DFT results

Compound	System	Functional	Remark	Adsorption energy before reaction (negative if bound) [eV]
Si(111) covered by 1 ML H (one per top Si atom)	etch step (*Si)SiCl3 + Cl(g) → *Si• + SiCl4(g) (Cl• breaking the last Si-Si back bond), 1.15 nm² cell	HSE06-D3(BJ)//r2SCAN+rVV10	not checked against measurements; its electronic state is in doubt; without the halogen atom's spin-orbit coupling	-0.18